Calculated properties

| crystal | space group | case | method | remark | result |
|---|---|---|---|---|---|
| Cu (copper) | #225 | substitutional Ru-Ti pair (both on Cu sites), 108-site supercell | PBEsol on rescaled r2SCAN geometries | the same calculation in r2SCAN missed its lab check on indium's pairs in Cu and Ag; the interaction reaches far, so further shells and periodic images may matter | binding energy (of the most stable configuration found, positive if they attract) 0.762 eV |
| amorphous Ga-Zn oxide (Ga:Zn = 1:2) | - | O atom (bonded to 4 Zn; 3.63 Å from the defect) at an O vacancy holding two H (charge +2; as one H on metal and a hydroxyl; the missing O was bonded to 4 Zn; nearest metals Zn at 1.8 Å, Zn at 1.9 Å, Zn at 2.1 Å, Zn at 2.4 Å and Zn at 3.4 Å) | DFT (r2SCAN) | such values missed their lab check; a learned potential made the glass | quadrupole coupling C_Q of ¹⁷O 2.12 MHz; field-gradient asymmetry η 0.54 |
| F-dosed single-layer MoS2, 1.4 F per nm² | - | recoil ejection of SF2 from the surface, kick along the outward normal to the group SF2 as a whole, which has 3 S-Mo bonds to the surface and whose S lies 1.35 Å below the highest atom, 1.40 nm² cell at 0 K | r2SCAN molecular dynamics | not checked against measurements; may be off, as the trajectory didn't conserve energy well; the threshold for a recoil of one of its atoms alone could be quite different | threshold recoil energy 2.50 eV; ratio of the threshold recoil energy to the frozen-atom removal energy 0.88 |
| wurtzite aluminium nitride | #186 | N-site S paired with Al-site Ti, charge 0, spin 1, about C3v symmetry, nucleus: N with 3 Al at 1.84 to 1.86 Å and 1 Ti at 2.04 Å, 2.04 Å from the atom with the most spin, mean of 3 alike | r2SCAN on HSE06 geometries | in a test radical the isotropic part was over 25% off the all-electron value | isotropic ¹⁴N hyperfine coupling a -0.90 MHz; axial ¹⁴N hyperfine coupling b (A∥ = a + 2b) 0.86 MHz |
| amorphous InGaZnO_x (In/Ga/Zn molar ratio 1/2/1) | - | O atom (bonded to 2 Ga and 1 Zn; 2.80 Å from the defect) at an O vacancy with one H 3.9 Å away (charge -1; as H on metal; the missing O was bonded to 2 Ga and 1 Zn; the metals nearest to the vacant site are Ga at 1.3 Å, Ga at 2.1 Å, In at 2.1 Å, Ga at 3.3 Å and Ga at 3.4 Å) | HSE06 on r2SCAN geometries | such values missed their lab check; a learned potential made the glass; metals trap two of the electrons, and in HSE06 such forms are almost never as stable as charge +1 | quadrupole coupling C_Q of ¹⁷O 5.86 MHz |
| amorphous InGaO_x (In/Ga = 1/5) | - | Ga atom (with a share of the trapped electrons; neighbours O at 1.89, 1.92 and 1.92 Å; H at 2.13 Å; nearest metal Ga at 2.39 Å; 1.44 Å from the defect) at an O vacancy holding one H (charge -1; as H on metal; the missing O was bonded to 1 In and 2 Ga; nearest metals Ga at 1.4 Å, Ga at 1.6 Å, In at 2.4 Å, Ga at 2.9 Å and Ga at 3.4 Å) | LAK on r2SCAN geometries | such values missed their lab check; a learned potential made the glass; metals trap two of the electrons, and in HSE06 such forms are almost never as stable as charge +1 | quadrupole coupling C_Q of ⁷¹Ga -28.9 MHz; field-gradient asymmetry η 0.24 |
| outward diffusion of O at the Ru(10-11) surface | - | the most weakly bound atom of an adsorbed layer of 10.6 O atoms/nm² (7 per cell), with the others left on the surface, from its most stable site 2.15 to 4.3 Å deep to that up to 2.15 Å deep | RPBE + harmonic transition-state theory on rescaled rev-vdW-DF2 geometries and vibrations | not checked against measurements | log10 of the rate constant in s⁻¹ (200 °C) -1.9; log10 of the rate constant in s⁻¹ (300 °C) 0.7; log10 of the rate constant in s⁻¹ (400 °C) 2.6 |
| bare Ag(111) | - | ordered monolayer of the alcohol C4H10O (R-OH → RO* + ½ H2, R = butyl), 3.97 molecules per nm², 2 per cell | rev-vdW-DF2 | this kind of calculation missed its lab check; such changes were mostly too negative | change in work function on coating -0.78 eV |